Calculated properties

Compound, Space group, Case, Method, Remark, Result
VTaC2, #166, -, LDA, -, unit-cell parameter a 3.030 Å; unit-cell edge length c 14.65 Å
K4HgPAs, #160, "silicon substitutional on arsenic, on 1 of 4 sublattice sites", PBEsol, -, net magnetic moment of the simulation cell (spin only) 1 μB; largest single-site spin moment (m_max) 0.164 μB
FeSeS, Pmn21, "(100) surface, 3.5 Å film", PBEsol, doubtful, surface formation energy 1.06 J m-2
ordered In0.5Al0.5N (100) surface, #31, 8.2 Å slab, HSE06@PBE, -, electron affinity 3.98 eV
TlBiSeTe (11-20) surface, #160, 4.3 Å slab, LDA, -, mean NN distance 2.790 Å; film thickness (nucleus to nucleus) 2.395 Å; closest atom–atom distance 2.647 Å
TaNbO5 (010) surface, #11, 3.8 Å slab, PBEsol, -, surface formation energy 0.60 J m-2
TiPtSiGe, #31, -, r2SCAN, -, DOS near EF (about ±0.2 eV) 0.367 states/eV per atom
MgZn3O4, Cm, "neutral O vacancy (site 4 of 8), 32-atom cell, from the pure elements", PBE, -, formation energy 4.23 eV